Computed values

Calculations on V$_2$O$_3$F$_2$ in P$\bar{1}$, #2 with r2SCAN+U yield a depth of the other spin channel's band edge below the valence band maximum of 1.55 eV and an opposite-spin conduction band edge above the CBM of 0.87 eV.

With r2SCAN+U, we obtain for Ni2MnSnO6 in R3 a depth of the other spin channel's band edge below the valence band maximum of 0.10 eV and an opposite-spin conduction band edge above the CBM of 0.98 eV.

Calculations on NaCa3MgFeSi4O14 in P1 with r2SCAN+U yield a depth of the other spin channel's band edge below the valence band maximum of 0.15 eV and an opposite-spin conduction band edge above the CBM of 1.74 eV.

With r²SCAN, we obtain for Rh(Se$_2$O$_5$)(SeO$_4$) in Cc, #9 a depth of the other spin channel's band edge below the valence band maximum of 0.12 eV and an opposite-spin conduction band edge above the CBM of 1.60 eV.

With r2SCAN+U, we obtain for Y$_2$V$_3$O$_9$ in P2$_1$, #4 a depth of the other spin channel's band edge below the valence band maximum of 1.68 eV and an opposite-spin conduction band edge above the CBM of 0.54 eV.

Calculations on Cs$_3$Cr$_2$SnCl$_9$ in C2, #5 with r2SCAN+U+rVV10 yield a depth of the other spin channel's band edge below the valence band maximum of 1.37 eV and an opposite-spin conduction band edge above the CBM of 1.93 eV.

Calculations on C$_{10}$H$_{12}$CuN$_2$O$_8$S$_2$ in P2$_1$/c, #14 with r2SCAN+rVV10 yield a depth of the other spin channel's band edge below the valence band maximum of 0.07 eV and an opposite-spin conduction band edge above the CBM of 1.36 eV.

With r²SCAN, we obtain for Sr2YbPaO6 in R-3m a depth of the other spin channel's band edge below the valence band maximum of 0.44 eV and an opposite-spin conduction band edge above the CBM of 2.03 eV.

Calculations on Rb$_2$Co(H$_2$P$_2$O$_7$)$_2$·2H$_2$O in P$\bar{1}$, #2 with r2SCAN+U yield a depth of the other spin channel's band edge below the valence band maximum of 0.57 eV and an opposite-spin conduction band edge above the CBM of 0.87 eV.

With r2SCAN+U, we obtain for CuMg2Nb2O8 in C2/c a depth of the other spin channel's band edge below the valence band maximum of 0.18 eV and an opposite-spin conduction band edge above the CBM of 1.88 eV.

With r2SCAN+U, we obtain for Fe-langasite Sr$_3$Fe$_3$NbSi$_2$O$_{14}$ a depth of the other spin channel's band edge below the valence band maximum of 0.27 eV and an opposite-spin conduction band edge above the CBM of 0.12 eV.

With r2SCAN+U, we obtain for Li$_3$Co$_3$(PO$_4$)$_4$ in P1, #1 a depth of the other spin channel's band edge below the valence band maximum of 0.03 eV and an opposite-spin conduction band edge above the CBM of 0.38 eV.

With r2SCAN+U, we obtain for Fe$_5$Ti$_3$O$_{12}$ in P1, #1 a depth of the other spin channel's band edge below the valence band maximum of 0.04 eV and an opposite-spin conduction band edge above the CBM of 0.00 eV.

Calculations on EuInCl$_3$ in Cmcm, #63 with r2SCAN+rVV10 yield a depth of the other spin channel's band edge below the valence band maximum of 2.85 eV and an opposite-spin conduction band edge above the CBM of 0.17 eV.

With r²SCAN, we obtain for SnTa3(PO4)6 in R3 a depth of the other spin channel's band edge below the valence band maximum of 4.42 eV and an opposite-spin conduction band edge above the CBM of 0.10 eV.

With r2SCAN+rVV10, we obtain for C$_{12}$H$_{24}$MnN$_{10}$O$_8$ in P$\bar{1}$, #2 a depth of the other spin channel's band edge below the valence band maximum of 1.54 eV and an opposite-spin conduction band edge above the CBM of 0.05 eV.